According to PBEsol, hafnium(IV) sulfide [C2/m] (remark: doubtful) has a static permittivity of 34.8. In experiments on HfS2 (CdI2 type, P-3m1), the static permittivity is 20.5 (in the basal plane, 298 K, infrared reflectance).